1. Cl on O's site in amorphous InGaZnO4 of low density (5.24 g/cm³), at an O site originally bonded to Ga at 1.82 Å, Zn at 1.90 Å, In at 2.11 Å: HSE06 (relaxed in HSE06) (remark: a learned potential made the glass; not checked against measurements; one site in one model) O vacancy filling energy relative to ½Cl2 (q = 0 empty, q = +1 filled, E_F at the CBM, negative if exothermic) -1.70 eV, O vacancy filling energy relative to ½Cl2 (q = +2 empty, q = +1 filled, E_F at the CBM, negative if exothermic) -2.72 eV